DFT results

monoclinic Ga$_2$ZnPo$_4$ (C2, no. 5) / PBEsol / lattice parameter a: 8.628 Å / lattice parameter b: 12.14 Å / cell length c: 6.106 Å / theoretical density: 7.631 g/cm³ / mean NN distance: 2.733 Å
tetragonal Al$_2$NiCo (P4/mmm, no. 123) / HSE06 / calculated band gap: 0.0 eV
tetragonal Cu$_9$Mn$_2$Sb (P4/mmm, no. 123) / SevenNet-0 (machine-learned potential) / average volume per atom: 13 Å^3/atom
monoclinic BiCuBaS$_3$ (P2$_1$/m, no. 11), +1.5% uniaxial strain along [010] / MACE-MPA-0 (machine-learned potential) / average volume per atom: 26 Å^3/atom
rhombohedral SnZrNi$_2$O$_6$ (R3, no. 146), no spin / PBEsol / energy with respect to the ferromagnetically initialized state: 358.7 meV per Ni atom
HfZr3N4 (C2/m), +1.5% uniaxial strain along [100], other dimensions held / r²SCAN / mean NN distance: 2.266 Å / minimum first-shell coordination distance d$_{min}$ of N: 2.240 Å / maximum first-shell bond length around nitrogen: 2.341 Å
tetragonal PbCu$_7$ (I4/mmm, no. 139) / HSE06 (remark: doubtful: it relaxed to a cell whose proportions differ from the given one's by over 8%) / lowest optical-branch frequency at the BZ center (negative for an imaginary mode): 59.90 cm-1
Sr3TiPbO7 (I4mm) / r²SCAN / ΔH$_f$: -2.7 eV/atom